According to HSE06-D3//r2SCAN+rVV10, HF adsorbed on chlorinated α-Al2O3(0001), with 5.1 terminal Cl and 5.1 bridging OH per nm² (molecular adsorbate, areal density 0.73 nm⁻²) (remark: not checked against measurements) has a binding energy to the surface (negative if bound) of -0.42 eV.